DFT results

r²SCAN predicts that the (103) face of Pd4Pr3Ge4 in Immm, no. 71 has a surface energy of 1.25 J m⁻². r2SCAN+rVV10 predicts that the (211) surface of Hf4AlSi in I422 has a surface energy of 2.33 J m⁻². r²SCAN predicts that the (011) surface of Ni3Cu13 in Amm2 (no spin) has a surface energy of 1.83 J m⁻². r2SCAN+rVV10 predicts that the (111) surface of Hf2Si in I4/mcm has a surface energy of 2.67 J m⁻².